Simulation summary

formula; space group; system; measured; method; remark; result
MnCoAl2; P4/mmm; (100) surface, ending in half a plane of Al over MnCo; -; r²SCAN; -; workfunction 4.08 eV
zircon (ZrSiO₄); -; (Y(Zr) + Al(Si)) complex; -; HSE06; -; "total magnetization for charge state q = 0 2 μB; total magnetization for charge state q = -1 1 μB; total magnetization for charge state q = -2 0 μB"
Mg13Co; C2/m; (100) surface, ending in Mg over 2 Mg; -; r²SCAN; -; scalar surface stress ½ Tr f (positive if tensile) 0.7 N/m
RbNdP4O12; C2/c; neutral P vacancy, site 8f at 0.22 0.48 0.44, P-rich; -; r²SCAN; -; "formation energy before relaxation 15.80 eV; ΔM_tot (excluding 4f moments) 1 μB"
La2GaN3; C2/c; (001) surface, ending in N over La; -; r²SCAN; -; "height of occupied surface states above the valence-band maximum (VBM) 0.17 eV; scalar surface stress ½ Tr f (positive if tensile) 1.1 N/m"
Ca₂ZnN₂(110) slab; I4/mmm; terminated by Ca₂ZnN₂ over Ca₂ZnN₂; -; r²SCAN; -; theoretical surface gap 1.01 eV
Na₄AuTl(001) slab; Fmmm; terminated by a half layer of Na over Tl; -; r²SCAN; -; workfunction 2.60 eV
orthorhombic lanthanum gallate; Pnma; Laᵢ defect; -; HSE06; -; "(0/-1) defect level above the top of the valence band 5.06 eV; (0/-1) defect level below the bottom of the conduction band 0.36 eV"
NiW₀.₂₅Mo₀.₇₅O₄; P2/c; chemically disordered alloy; -; r²SCAN+U; -; formation energy -1.79 eV atom⁻¹
kesterite silver zinc tin sulfide; -; Sb(Sn) defect, at the defect's most favorable μ limit; -; r²SCAN with HSE06 band edges; -; "defect formation energy ΔH_D,q (q = +1, E_F = E_V) -0.19 eV; defect formation energy ΔH_D,q (q = 0, E_F = E_V) 0.83 eV; defect formation energy ΔH_D,q (q = -1, E_F = E_V) 2.29 eV"
YCuHfS₄(011) slab; Imma; terminated by a half layer of Y over Cu; -; r²SCAN; -; surface energy 0.66 J m-2
zinc-blende cadmium selenide; -; Seᵢ defect, at the defect's most favorable μ limit; -; r²SCAN+rVV10 with HSE06 band edges; -; formation energy (E_F = E_g/2) 1.48 eV
tetragonal zirconium trialuminide(101) slab; -; terminated by Al over Al, Al and Zr; ZrAl3 (phase not stated): work function = 3.31 eV (1400 K, approximate); r²SCAN; -; workfunction 4.69 eV
HfNb₃O₆; R3̄; v(O) defect, crystallographic site 18f, atomic coordinates (0.02, 0.2, 0.67); -; r²SCAN with HSE06 band edges; further charges may be stable; "ZPL energy for hole capture by the -1 charge state 1.46 eV; structural relaxation energy after a defect of charge -1 captures a hole 0.34 eV; mean energy of the phonons coupled to hole capture by a centre of charge -1 68 meV; HR factor S, lower limit (h⁺ capture, charge state -1) 5.0; classical activation barrier to radiationless hole capture at a centre of charge -1 0.91 eV; PL band maximum ħω_max for radiative capture of a VBM hole in charge state -1 1.12 eV"
Hf₂RhIrAs₂; Pm; v(As) defect, at (0.62, 0.5, 0.38) on the 1b Wyckoff position; -; r²SCAN with HSE06 band edges; -; "unpaired-electron count n_unp at a net charge of +1 0.00; unpaired-electron count n_unp at a net charge of 0 1"
orthorhombic calcium silicon nitride; -; Ni(Ca) defect, Wyckoff site 8c, atomic coordinates 0.24, 0.51, 0.57; -; HSE06; -; "(0/-1) defect level above the top of the valence band 2.07 eV; (0/-1) defect level below the bottom of the conduction band 2.67 eV; (-1/-2) defect level above the top of the valence band 3.41 eV; (-1/-2) defect level below the bottom of the conduction band 1.34 eV"
gallium niobate; C2/m; F(O) defect, site multiplicity 4, Wyckoff letter i, coordinates 0.14, 0, 0.02; -; r²SCAN with HSE06 band edges; further charges may be stable; "unpaired-electron count n_unp at a net charge of +1 0.00; unpaired-electron count n_unp at a net charge of 0 1"
witherite (BaCO3); Pnma; (101) surface, ending in 2 O over BaC, from the bulk band edges; -; HSE06; -; valence band maximum below the vacuum level 6.23 eV
Ba₈AgN₂(110) slab; C2/m; terminated by Ba over Ba and N; -; r²SCAN+rVV10; -; surface energy 0.26 J m-2
zinc metavanadate; Pbcn; Va(Zn) defect, at the defect's most favorable μ limit; -; r²SCAN with HSE06 band edges; further charges may be stable; "defect formation energy ΔH_D,q (q = +4, E_F = E_V) -0.76 eV; defect formation energy ΔH_D,q (q = +3, E_F = E_V) -0.11 eV; defect formation energy ΔH_D,q (q = +2, E_F = E_V) 0.49 eV; defect formation energy ΔH_D,q (q = +1, E_F = E_V) 2.10 eV; defect formation energy ΔH_D,q (q = 0, E_F = E_V) 3.81 eV; defect formation energy ΔH_D,q (q = -2, E_F = E_V) 5.69 eV"
CsSn₂Cl₅; I4/mcm; v(Cl) (q = 0) defect, 16l site at (0.16, 0.66, 0.37), under Cl-rich conditions; -; r²SCAN+rVV10; -; "formation energy before relaxation 3.50 eV; change in total magnetic moment 1 μB"
baddeleyite-type niobium oxynitride; -; Nbᵢ defect; -; HSE06; further charges may be stable; "(+2/+1) defect level above the top of the valence band 1.89 eV; (+2/+1) defect level below the bottom of the conduction band 0.87 eV"
Na₁₄Cd₂O₉; P3̄; Cd(Na) defect, at (0.04, 0.36, 0.09), Wyckoff 6g, synthesis conditions most conducive to this defect; -; r²SCAN with HSE06 band edges; -; "defect formation energy ΔH_D,q (q = +1, E_F = E_V) -1.63 eV; defect formation energy ΔH_D,q (q = 0, E_F = E_V) 1.16 eV; defect formation energy ΔH_D,q (q = -1, E_F = E_V) 4.40 eV"
GaAl₃As₄; P4̄3m; Si(Al) defect; -; r²SCAN with HSE06 band edges; -; "(+1/0) defect level above the top of the valence band 1.88 eV; (+1/0) defect level below the bottom of the conduction band 0.02 eV"